{"formula": "gaseous ScH(NEtMe)2", "case": "name: bis(ethylmethylamido)hydridoscandium", "xc": "G0W0@ωB97X-D3(BJ)//ωB97X-D3(BJ)", "remark": "not checked against measurements", "BE of occupied level 1 (levels counted from the highest, degeneracies grouped) [eV]": 8.1, "BE of occupied level 2 (levels counted from the highest, degeneracies grouped) [eV]": 8.3, "BE of occupied level 3 (levels counted from the highest, degeneracies grouped) [eV]": 9.2, "BE of occupied level 4 (levels counted from the highest, degeneracies grouped) [eV]": 10.7, "BE of occupied level 5 (levels counted from the highest, degeneracies grouped) [eV]": 12.3, "BE of occupied level 6 (levels counted from the highest, degeneracies grouped) [eV]": 12.5}
{"formula": "gaseous TeS", "case": "name: tellurium monosulfide", "xc": "G0W0@ωB97X-D3(BJ)//ωB97X-D3(BJ)", "remark": "not checked against measurements", "BE of occupied level 1 (levels counted from the highest, degeneracies grouped) [eV]": 8.7, "BE of occupied level 2 (levels counted from the highest, degeneracies grouped) [eV]": 10.2, "BE of occupied level 3 (levels counted from the highest, degeneracies grouped) [eV]": 11.6, "BE of occupied level 4 (levels counted from the highest, degeneracies grouped) [eV]": 11.6, "BE of occupied level 5 (levels counted from the highest, degeneracies grouped) [eV]": 12.2, "BE of occupied level 6 (levels counted from the highest, degeneracies grouped) [eV]": 17.2}
{"formula": "gaseous GeF2(NH2)", "case": "name: amidodifluorogermanium", "xc": "G0W0@ωB97X-D3(BJ)//ωB97X-D3(BJ)", "remark": "not checked against measurements", "BE of occupied level 1 (levels counted from the highest, degeneracies grouped) [eV]": 9.8, "BE of occupied level 2 (levels counted from the highest, degeneracies grouped) [eV]": 11.3, "BE of occupied level 3 (levels counted from the highest, degeneracies grouped) [eV]": 12.2, "BE of occupied level 4 (levels counted from the highest, degeneracies grouped) [eV]": 14.4, "BE of occupied level 5 (levels counted from the highest, degeneracies grouped) [eV]": 14.6, "BE of occupied level 6 (levels counted from the highest, degeneracies grouped) [eV]": 14.9}
{"formula": "gaseous Ru(C2H4)(CO)4", "case": "name: tetracarbonyl(ethylene)ruthenium", "xc": "G0W0@ωB97X-D3(BJ)//ωB97X-D3(BJ)", "remark": "not checked against measurements", "BE of occupied level 1 (levels counted from the highest, degeneracies grouped) [eV]": 8.2, "BE of occupied level 2 (levels counted from the highest, degeneracies grouped) [eV]": 8.6, "BE of occupied level 3 (levels counted from the highest, degeneracies grouped) [eV]": 9.9, "BE of occupied level 4 (levels counted from the highest, degeneracies grouped) [eV]": 10.7, "BE of occupied level 5 (levels counted from the highest, degeneracies grouped) [eV]": 12.9, "BE of occupied level 6 (levels counted from the highest, degeneracies grouped) [eV]": 14.1}
{"formula": "gaseous ClF3", "case": "name: chlorine trifluoride", "xc": "G0W0@ωB97X-D3(BJ)//ωB97X-D3(BJ)", "BE of occupied level 1 (levels counted from the highest, degeneracies grouped) [eV]": 12.9, "BE of occupied level 2 (levels counted from the highest, degeneracies grouped) [eV]": 14.1, "BE of occupied level 3 (levels counted from the highest, degeneracies grouped) [eV]": 15.0, "BE of occupied level 4 (levels counted from the highest, degeneracies grouped) [eV]": 15.6, "BE of occupied level 5 (levels counted from the highest, degeneracies grouped) [eV]": 16.4, "BE of occupied level 6 (levels counted from the highest, degeneracies grouped) [eV]": 17.7}
{"formula": "gaseous BiI", "case": "name: bismuth monoiodide", "xc": "G0W0@ωB97X-D3(BJ)//ωB97X-D3(BJ)", "remark": "not checked against measurements", "BE of occupied level 1 (levels counted from the highest, degeneracies grouped) [eV]": 8.1, "BE of occupied level 2 (levels counted from the highest, degeneracies grouped) [eV]": 9.8, "BE of occupied level 3 (levels counted from the highest, degeneracies grouped) [eV]": 10.3, "BE of occupied level 4 (levels counted from the highest, degeneracies grouped) [eV]": 10.6, "BE of occupied level 5 (levels counted from the highest, degeneracies grouped) [eV]": 10.9, "BE of occupied level 6 (levels counted from the highest, degeneracies grouped) [eV]": 16.9}
{"formula": "gaseous SiF4(NH3)", "case": "name: amminetetrafluorosilicon", "xc": "G0W0@ωB97X-D3(BJ)//ωB97X-D3(BJ)", "BE of occupied level 1 (levels counted from the highest, degeneracies grouped) [eV]": 13.5, "BE of occupied level 2 (levels counted from the highest, degeneracies grouped) [eV]": 14.4, "BE of occupied level 3 (levels counted from the highest, degeneracies grouped) [eV]": 15.3, "BE of occupied level 4 (levels counted from the highest, degeneracies grouped) [eV]": 15.7, "BE of occupied level 5 (levels counted from the highest, degeneracies grouped) [eV]": 16.2, "BE of occupied level 6 (levels counted from the highest, degeneracies grouped) [eV]": 17.9}
{"formula": "gaseous MeNH2", "case": "name: methylamine", "xc": "G0W0@ωB97X-D3(BJ)//ωB97X-D3(BJ)", "BE of occupied level 1 (levels counted from the highest, degeneracies grouped) [eV]": 9.8, "BE of occupied level 2 (levels counted from the highest, degeneracies grouped) [eV]": 13.6, "BE of occupied level 3 (levels counted from the highest, degeneracies grouped) [eV]": 14.5, "BE of occupied level 4 (levels counted from the highest, degeneracies grouped) [eV]": 15.5, "BE of occupied level 5 (levels counted from the highest, degeneracies grouped) [eV]": 17.2}
{"formula": "gaseous MoO2(OH)", "case": "name: hydroxodioxomolybdenum", "xc": "G0W0@ωB97X-D3(BJ)//ωB97X-D3(BJ)", "remark": "not checked against measurements", "BE of occupied level 1 (levels counted from the highest, degeneracies grouped) [eV]": 9.3, "BE of occupied level 2 (levels counted from the highest, degeneracies grouped) [eV]": 11.5, "BE of occupied level 3 (levels counted from the highest, degeneracies grouped) [eV]": 12.2, "BE of occupied level 4 (levels counted from the highest, degeneracies grouped) [eV]": 12.4, "BE of occupied level 5 (levels counted from the highest, degeneracies grouped) [eV]": 13.0, "BE of occupied level 6 (levels counted from the highest, degeneracies grouped) [eV]": 13.3}
{"formula": "gaseous GeH3(OtBu)", "case": "name: (tert-butoxy)germane", "xc": "G0W0@ωB97X-D3(BJ)//ωB97X-D3(BJ)", "BE of occupied level 1 (levels counted from the highest, degeneracies grouped) [eV]": 10.0, "BE of occupied level 2 (levels counted from the highest, degeneracies grouped) [eV]": 10.6, "BE of occupied level 3 (levels counted from the highest, degeneracies grouped) [eV]": 12.3, "BE of occupied level 4 (levels counted from the highest, degeneracies grouped) [eV]": 12.7, "BE of occupied level 5 (levels counted from the highest, degeneracies grouped) [eV]": 12.8, "BE of occupied level 6 (levels counted from the highest, degeneracies grouped) [eV]": 13.2}
{"formula": "gaseous MnI(CO)", "case": "name: carbonyliodomanganese", "xc": "G0W0@ωB97X-D3(BJ)//ωB97X-D3(BJ)", "remark": "not checked against measurements", "BE of occupied level 1 (levels counted from the highest, degeneracies grouped) [eV]": 7.4, "BE of occupied level 2 (levels counted from the highest, degeneracies grouped) [eV]": 9.2, "BE of occupied level 3 (levels counted from the highest, degeneracies grouped) [eV]": 9.3, "BE of occupied level 4 (levels counted from the highest, degeneracies grouped) [eV]": 9.5, "BE of occupied level 5 (levels counted from the highest, degeneracies grouped) [eV]": 9.5, "BE of occupied level 6 (levels counted from the highest, degeneracies grouped) [eV]": 10.2}
{"formula": "gaseous GeH2(SMe2)", "case": "name: (dimethyl sulfide)dihydridogermanium", "xc": "G0W0@ωB97X-D3(BJ)//ωB97X-D3(BJ)", "BE of occupied level 1 (levels counted from the highest, degeneracies grouped) [eV]": 7.9, "BE of occupied level 2 (levels counted from the highest, degeneracies grouped) [eV]": 10.2, "BE of occupied level 3 (levels counted from the highest, degeneracies grouped) [eV]": 10.5, "BE of occupied level 4 (levels counted from the highest, degeneracies grouped) [eV]": 12.5, "BE of occupied level 5 (levels counted from the highest, degeneracies grouped) [eV]": 13.7, "BE of occupied level 6 (levels counted from the highest, degeneracies grouped) [eV]": 15.2}
{"formula": "gaseous BCl3(OH2)", "case": "name: aquatrichloroboron", "xc": "G0W0@ωB97X-D3(BJ)//ωB97X-D3(BJ)", "BE of occupied level 1 (levels counted from the highest, degeneracies grouped) [eV]": 11.0, "BE of occupied level 2 (levels counted from the highest, degeneracies grouped) [eV]": 11.5, "BE of occupied level 3 (levels counted from the highest, degeneracies grouped) [eV]": 12.1, "BE of occupied level 4 (levels counted from the highest, degeneracies grouped) [eV]": 12.4, "BE of occupied level 5 (levels counted from the highest, degeneracies grouped) [eV]": 14.2, "BE of occupied level 6 (levels counted from the highest, degeneracies grouped) [eV]": 14.5}
{"formula": "gaseous Ge(OH)4", "case": "name: tetrahydroxygermane", "xc": "G0W0@ωB97X-D3(BJ)//ωB97X-D3(BJ)", "BE of occupied level 1 (levels counted from the highest, degeneracies grouped) [eV]": 12.2, "BE of occupied level 2 (levels counted from the highest, degeneracies grouped) [eV]": 12.5, "BE of occupied level 3 (levels counted from the highest, degeneracies grouped) [eV]": 12.8, "BE of occupied level 4 (levels counted from the highest, degeneracies grouped) [eV]": 13.6, "BE of occupied level 5 (levels counted from the highest, degeneracies grouped) [eV]": 14.2, "BE of occupied level 6 (levels counted from the highest, degeneracies grouped) [eV]": 14.4}
{"formula": "gaseous MoCl3(NEtMe)", "case": "name: trichloro(ethylmethylamido)molybdenum", "xc": "G0W0@ωB97X-D3(BJ)//ωB97X-D3(BJ)", "remark": "not checked against measurements", "BE of occupied level 1 (levels counted from the highest, degeneracies grouped) [eV]": 8.1, "BE of occupied level 2 (levels counted from the highest, degeneracies grouped) [eV]": 8.7, "BE of occupied level 3 (levels counted from the highest, degeneracies grouped) [eV]": 10.0, "BE of occupied level 4 (levels counted from the highest, degeneracies grouped) [eV]": 10.7, "BE of occupied level 5 (levels counted from the highest, degeneracies grouped) [eV]": 11.1, "BE of occupied level 6 (levels counted from the highest, degeneracies grouped) [eV]": 11.5}
{"formula": "gaseous nPr", "case": "name: propyl radical", "xc": "G0W0@ωB97X-D3(BJ)//ωB97X-D3(BJ)", "remark": "not checked against measurements", "BE of occupied level 1 (levels counted from the highest, degeneracies grouped) [eV]": 8.5, "BE of occupied level 2 (levels counted from the highest, degeneracies grouped) [eV]": 12.7, "BE of occupied level 3 (levels counted from the highest, degeneracies grouped) [eV]": 13.0, "BE of occupied level 4 (levels counted from the highest, degeneracies grouped) [eV]": 14.5, "BE of occupied level 5 (levels counted from the highest, degeneracies grouped) [eV]": 15.5, "BE of occupied level 6 (levels counted from the highest, degeneracies grouped) [eV]": 15.9}
{"formula": "gaseous N2H", "case": "name: diazenyl radical", "xc": "G0W0@ωB97X-D3(BJ)//ωB97X-D3(BJ)", "remark": "not checked against measurements", "BE of occupied level 1 (levels counted from the highest, degeneracies grouped) [eV]": 9.4, "BE of occupied level 2 (levels counted from the highest, degeneracies grouped) [eV]": 14.3, "BE of occupied level 3 (levels counted from the highest, degeneracies grouped) [eV]": 15.4, "BE of occupied level 4 (levels counted from the highest, degeneracies grouped) [eV]": 15.5, "BE of occupied level 5 (levels counted from the highest, degeneracies grouped) [eV]": 15.9, "BE of occupied level 6 (levels counted from the highest, degeneracies grouped) [eV]": 17.2}
{"formula": "gaseous RuOI", "case": "name: iodooxoruthenium", "xc": "G0W0@ωB97X-D3(BJ)//ωB97X-D3(BJ)", "remark": "not checked against measurements; a ground state's spin is unsure", "BE of occupied level 1 (levels counted from the highest, degeneracies grouped) [eV]": 9.0, "BE of occupied level 2 (levels counted from the highest, degeneracies grouped) [eV]": 9.1, "BE of occupied level 3 (levels counted from the highest, degeneracies grouped) [eV]": 9.2, "BE of occupied level 4 (levels counted from the highest, degeneracies grouped) [eV]": 9.8, "BE of occupied level 5 (levels counted from the highest, degeneracies grouped) [eV]": 9.8, "BE of occupied level 6 (levels counted from the highest, degeneracies grouped) [eV]": 10.2}
{"formula": "gaseous LaCl3(OH2)", "case": "name: aquatrichlorolanthanum", "xc": "G0W0@ωB97X-D3(BJ)//ωB97X-D3(BJ)", "remark": "not checked against measurements", "BE of occupied level 1 (levels counted from the highest, degeneracies grouped) [eV]": 11.1, "BE of occupied level 2 (levels counted from the highest, degeneracies grouped) [eV]": 11.5, "BE of occupied level 3 (levels counted from the highest, degeneracies grouped) [eV]": 11.9, "BE of occupied level 4 (levels counted from the highest, degeneracies grouped) [eV]": 12.1, "BE of occupied level 5 (levels counted from the highest, degeneracies grouped) [eV]": 15.2, "BE of occupied level 6 (levels counted from the highest, degeneracies grouped) [eV]": 17.5}
{"formula": "gaseous Ag(OH)", "case": "name: hydroxosilver", "xc": "G0W0@ωB97X-D3(BJ)//ωB97X-D3(BJ)", "remark": "not checked against measurements", "BE of occupied level 1 (levels counted from the highest, degeneracies grouped) [eV]": 9.2, "BE of occupied level 2 (levels counted from the highest, degeneracies grouped) [eV]": 11.9, "BE of occupied level 3 (levels counted from the highest, degeneracies grouped) [eV]": 12.9, "BE of occupied level 4 (levels counted from the highest, degeneracies grouped) [eV]": 14.6, "BE of occupied level 5 (levels counted from the highest, degeneracies grouped) [eV]": 27.7}
{"formula": "gaseous GeBrI", "case": "name: bromoiodogermylene", "xc": "G0W0@ωB97X-D3(BJ)//ωB97X-D3(BJ)", "BE of occupied level 1 (levels counted from the highest, degeneracies grouped) [eV]": 9.5, "BE of occupied level 2 (levels counted from the highest, degeneracies grouped) [eV]": 9.8, "BE of occupied level 3 (levels counted from the highest, degeneracies grouped) [eV]": 10.1, "BE of occupied level 4 (levels counted from the highest, degeneracies grouped) [eV]": 11.3, "BE of occupied level 5 (levels counted from the highest, degeneracies grouped) [eV]": 11.5, "BE of occupied level 6 (levels counted from the highest, degeneracies grouped) [eV]": 12.1}
{"formula": "gaseous SO(OH)2", "case": "name: sulfurous acid", "xc": "G0W0@ωB97X-D3(BJ)//ωB97X-D3(BJ)", "BE of occupied level 1 (levels counted from the highest, degeneracies grouped) [eV]": 11.2, "BE of occupied level 2 (levels counted from the highest, degeneracies grouped) [eV]": 12.1, "BE of occupied level 3 (levels counted from the highest, degeneracies grouped) [eV]": 13.2, "BE of occupied level 4 (levels counted from the highest, degeneracies grouped) [eV]": 13.8, "BE of occupied level 5 (levels counted from the highest, degeneracies grouped) [eV]": 14.4, "BE of occupied level 6 (levels counted from the highest, degeneracies grouped) [eV]": 16.3}
{"formula": "gaseous Mn(SiH3)(CO)4", "case": "name: tetracarbonyl(silyl)manganese", "xc": "G0W0@ωB97X-D3(BJ)//ωB97X-D3(BJ)", "remark": "not checked against measurements", "BE of occupied level 1 (levels counted from the highest, degeneracies grouped) [eV]": 8.8, "BE of occupied level 2 (levels counted from the highest, degeneracies grouped) [eV]": 9.1, "BE of occupied level 3 (levels counted from the highest, degeneracies grouped) [eV]": 9.2, "BE of occupied level 4 (levels counted from the highest, degeneracies grouped) [eV]": 12.1, "BE of occupied level 5 (levels counted from the highest, degeneracies grouped) [eV]": 14.7, "BE of occupied level 6 (levels counted from the highest, degeneracies grouped) [eV]": 15.0}
{"formula": "gaseous Au(C2H4)", "case": "name: (ethylene)gold", "xc": "G0W0@ωB97X-D3(BJ)//ωB97X-D3(BJ)", "remark": "not checked against measurements", "BE of occupied level 1 (levels counted from the highest, degeneracies grouped) [eV]": 6.9, "BE of occupied level 2 (levels counted from the highest, degeneracies grouped) [eV]": 9.6, "BE of occupied level 3 (levels counted from the highest, degeneracies grouped) [eV]": 9.9, "BE of occupied level 4 (levels counted from the highest, degeneracies grouped) [eV]": 10.2, "BE of occupied level 5 (levels counted from the highest, degeneracies grouped) [eV]": 10.5, "BE of occupied level 6 (levels counted from the highest, degeneracies grouped) [eV]": 10.6}